First-principles data

r2SCAN run on Ce2Ac2O7 (space group Fd-3m) (remark: without LO-TO splitting) finished: highest-frequency Γ mode without LO–TO splitting = 623 cm⁻¹
r²SCAN+U run on ZnInMoO4 (space group Imma) (remark: without LO-TO splitting) finished: highest-frequency Γ mode without LO–TO splitting = 610 cm⁻¹
r2SCAN run on SrAsF5 (space group Pbcm) (remark: without LO-TO splitting) finished: highest-frequency Γ mode without LO–TO splitting = 603 cm⁻¹
r2SCAN run on Mn3Sn2 (space group Pnma) (remark: without LO-TO splitting) finished: highest-frequency Γ mode without LO–TO splitting = 250 cm⁻¹
r²SCAN+U run on Cs2CrH4F10 (space group P21/c) (remark: without LO-TO splitting) finished: highest-frequency Γ mode without LO–TO splitting = 3351 cm⁻¹
r²SCAN+rVV10 run on ZnInAlSe4 (space group I-4) (remark: without LO-TO splitting) finished: highest-frequency Γ mode without LO–TO splitting = 386 cm⁻¹
r2SCAN run on Pd2ZrO6 (space group P-31m) (remark: without LO-TO splitting) finished: highest-frequency Γ mode without LO–TO splitting = 728 cm⁻¹
r²SCAN+rVV10 run on GaNbO4 (space group I-4) (remark: without LO-TO splitting) finished: highest-frequency Γ mode without LO–TO splitting = 1011 cm⁻¹
r²SCAN+U run on Ag2NiGaF7 (space group Imma) (remark: has imaginary modes; without LO-TO splitting) finished: highest-frequency Γ mode without LO–TO splitting = 589 cm⁻¹
r²SCAN+rVV10 run on MnGeON (space group P4/nmm) (remark: has imaginary modes; without LO-TO splitting) finished: highest-frequency Γ mode without LO–TO splitting = 626 cm⁻¹
r²SCAN+rVV10 run on Ag2HgSiTe2Se2 (space group C2) (remark: without LO-TO splitting) finished: highest-frequency Γ mode without LO–TO splitting = 413 cm⁻¹
r2SCAN run on La2N2Te (space group C2/c) (remark: without LO-TO splitting) finished: highest-frequency Γ mode without LO–TO splitting = 1018 cm⁻¹